Simulation summary

Pb3Se2I2 (No. 12) by r2SCAN+rVV10 => electron band mass 0.34 mₑ
Y(SeO4)Cl (No. 12) by r²SCAN => electron band mass 1.50 mₑ
IrSn3S (No. 15) by r²SCAN => electron band mass 0.23 mₑ
CuNpSe2 (No. 14) by r²SCAN => electron band mass 0.43 mₑ
Cs3Er(PO4)2 (No. 164) by r²SCAN => electron band mass 0.53 mₑ
CaCr2O(PO4)2 (Pnma) by r2SCAN+U => electron band mass 7.70 mₑ
HfSnO4 (I-4m2) by r²SCAN => electron band mass 0.45 mₑ
RbInTe2 (I4/mcm) by r2SCAN+rVV10 => electron band mass 0.32 mₑ
Li2SeO3 (No. 2) by r2SCAN+rVV10 => electron band mass 1.30 mₑ
K2TiF6 (No. 164) by r²SCAN => electron band mass 32.00 mₑ
Na2IrH7 (No. 15) by r2SCAN+rVV10 => electron band mass 0.64 mₑ
Ba4SmRu3O12 (No. 8) by r²SCAN => electron band mass 4.10 mₑ
Mg7NiO8 (No. 123) by r2SCAN+U => electron band mass 3.10 mₑ
Cs3Ag(SeO4)2 (No. 164) by r²SCAN => electron band mass 0.52 mₑ
CBrF3 (No. 14) by r2SCAN+rVV10 => electron band mass 3.80 mₑ
C12H12Br2CuN2 (C2/c) by r2SCAN+rVV10 => electron band mass 18.00 mₑ
Ag3PdF7 (Cm) by r²SCAN => electron band mass 2.80 mₑ
Tl2PaTe3 (No. 12) by r2SCAN+rVV10 => electron band mass 6.40 mₑ
trirutile-type Li2MoF6 by r2SCAN+U => electron band mass 16.00 mₑ
YZnPO (No. 129) by r²SCAN => electron band mass 0.33 mₑ
Al4GeS4 (No. 205) by r²SCAN => electron band mass 0.85 mₑ
CaCdCoF6 (No. 163) by r2SCAN+U => electron band mass 0.56 mₑ
Mg30CrTiO32 (P4/mmm) by r2SCAN+U => electron band mass 26.00 mₑ
KLaSiSe4 (No. 4) by r2SCAN+rVV10 => electron band mass 1.30 mₑ
KRhF6 (No. 166) by r²SCAN => electron band mass 22.00 mₑ
Li2YAtO6 (No. 148) by r²SCAN => electron band mass 1.20 mₑ
PbTe (No. 63) by r2SCAN+rVV10 => electron band mass 0.22 mₑ [experiment: PbTe (halite, Fm-3m): electron mass = 0.21 m_e (density-of-states)]
Ra2HfS4 (I4/mmm) by r2SCAN+rVV10 => electron band mass 0.29 mₑ
CsPaTe2Cl (No. 11) by r2SCAN+rVV10 => electron band mass 28.00 mₑ
CuCrTiS4 (No. 8) by r²SCAN => electron band mass 0.79 mₑ
SrGeOSe2 (No. 19) by r²SCAN => electron band mass 0.41 mₑ
Na2CaAsF (No. 123) by r²SCAN => electron band mass 0.32 mₑ